First-principles data

At the r²SCAN level, Fe2CrP3 in P21/c, No. 14 shows a crystallographic density Dx of 5.93 g/cm³, an E_compound − E_competing phases of 51 meV per atom, a cohesive energy of 4.27 eV per atom and a DOS(EF) of 0.33 per eV per atom.

At the r²SCAN level, Zn2Sr2SiN4 in Pc, No. 7 shows a crystallographic density Dx of 5.07 g/cm³, an E_compound − E_competing phases of 152 meV per atom and a cohesive energy of 4.08 eV per atom.

According to r²SCAN, Sn4Si in P-1, No. 2 has a crystallographic density Dx of 5.27 g/cm³, an E_compound − E_competing phases of 66 meV per atom, a cohesive energy of 3.48 eV per atom and a DOS(EF) of 0.00 per eV per atom.

According to r2SCAN+rVV10, Sc3Se4 in C2/m, No. 12 has a crystallographic density Dx of 4.74 g/cm³, a cohesive energy of 5.33 eV per atom and a DOS(EF) of 0.328 per eV per atom.

At the r2SCAN+rVV10 level, chalcopyrite lithium gallium telluride shows a crystallographic density Dx of 4.67 g/cm³ and a cohesive energy of 3.13 eV per atom.

According to r2SCAN+rVV10, WZrO5 in Pbcm, No. 57 has a crystallographic density Dx of 6.64 g/cm³, an E_compound − E_competing phases of 80 meV per atom and a cohesive energy of 6.97 eV per atom.

At the r2SCAN+rVV10 level, Ir2BiO7 in P21/c, No. 14 shows a crystallographic density Dx of 9.76 g/cm³, an E_compound − E_competing phases of 58 meV per atom, a cohesive energy of 4.67 eV per atom and a DOS(EF) of 0.35 per eV per atom.

According to r²SCAN, RuMg2O4 in P4122, No. 91 has a crystallographic density Dx of 4.69 g/cm³ and a cohesive energy of 5.19 eV per atom.